Computed values

NiSi2–Si junction (type B, doping density N = 3 × 10²⁰ cm⁻³) by r2SCAN → Schottky barrier height for electrons 0.683 eV, depth of the Fermi level in the slab's own bands 0.00 eV, log10 specific contact resistivity, p-type -9.09 Ω cm²